Computed values

| crystal | theory | Fermi level at 300 K [eV] | log10 of the compensating charge per cm³ | log10 of the solubility per cm³ | supersaturation [eV] |
|---|---|---|---|---|---|
| GeO2 with 45% SnO2, doped with 10^18.3 cm⁻³ Ga, grown at 1000 °C with anion share 0.9 | VASP (PBEsol with hybrid band edges) | 0.853 | 18.02 | 17.80 | 0.0972 |